DFT results

* orthorhombic SrMg₅In₆ intermetallic (Cmmm): HSE06 (remark: doubtful: it includes the strain energy of another functional's geometry) E_f -0.2 eV per atom
* HfFeRhAl (F-43m): SevenNet-l3i5 (machine-learned potential) E_f -0.7 eV per atom
* plumboselite (Pb3SeO5) (Cmc21), sheet, 1 layer: r²SCAN+rVV10 E_f -1.1 eV per atom
* rhombohedral ordered Cd₀.₅Hg₀.₅O (R3̄m): TPSS (remark: doubtful: it includes the strain energy of another functional's geometry) E_f -0.7 eV per atom
* cubic barium nickel antimonide (BaNiSb) (P2₁3): MACE-MPA-0 (machine-learned potential) E_f -0.6 eV per atom
* triclinic InSb₃S₂Te₄ (P1), free-standing 2D crystal, 1 layer: vdW-DF (remark: doubtful: it includes the strain energy of another functional's geometry) E_f -0.2 eV per atom
* monoclinic ZnCdHg₄Se₂Te₄ (C2): GGA-PBEsol (remark: doubtful: it relaxed to a cell whose proportions differ from the given one's by over 8%) E_f -0.2 eV per atom
* LaAgInGa (F-43m): LDA (remark: doubtful: it includes the strain energy of another functional's geometry) E_f -0.4 eV per atom
* Ag2TeS2Se (Cmc21): optB88-vdW (remark: doubtful: it includes the strain energy of another functional's geometry) E_f 0.0 eV per atom
* monoclinic potassium gallium selenide (KGaSe₂) (C2/c): GGA-PBEsol E_f -0.9 eV per atom
* trigonal TiP₂O₆F₂ (P3̄): r²SCAN+D3(BJ) E_f -2.8 eV per atom
* trigonal Pt₄CuAg₃Bi₈ intermetallic (P3̄m1): SOGGA E_f -0.1 eV per atom
* trigonal strontium tin oxide (Sr₉Sn₃O₂) (P3̄m1): BEEF-vdW (remark: doubtful: it includes the strain energy of another functional's geometry) E_f -1.2 eV per atom
* tetragonal Cs₂GeI₄ (I4/mmm): LDA (remark: doubtful: it includes the strain energy of another functional's geometry) E_f -1.5 eV per atom
* rhombohedral InGa₂BAs₄ (R3m): SevenNet-l3i5 (machine-learned potential) E_f 0.0 eV per atom
* monoclinic ordered CaRhSn₀.₅Si₀.₅N (P2₁/m): HSE06 E_f -0.8 eV per atom
* monoclinic ordered K₀.₂₅Na₀.₇₅CuS (C2/m): r²SCAN E_f -0.8 eV per atom
* monoclinic iron cobalt boride (Fe₃CoB₄) (Cm): PET-OMat-S (machine-learned potential) E_f -0.4 eV per atom
* Ti2Ir3Sn2 (R3m): optB88-vdW (remark: doubtful: it includes the strain energy of another functional's geometry) E_f -0.4 eV per atom
* orthorhombic InAl₂NP₂ (Imm2): vdW-DF2 (remark: doubtful: it includes the strain energy of another functional's geometry) E_f -0.7 eV per atom
* tetragonal Y₃Lu₃Ru₄Ni₂ intermetallic (I4/mmm): vdW-DF2 (remark: doubtful: it includes the strain energy of another functional's geometry) E_f -0.5 eV per atom
* rhombohedral Mg₄Au₃Bi intermetallic (R3̄m): MACE-MPA-0 (machine-learned potential) E_f -0.4 eV per atom
* Y3Sc2GaSe6 (Cm): MACE-MPA-0 (machine-learned potential) E_f -1.5 eV per atom
* tetragonal tungsten germanide (WGe₂) (I4/mmm): GGA-PBEsol E_f 0.0 eV per atom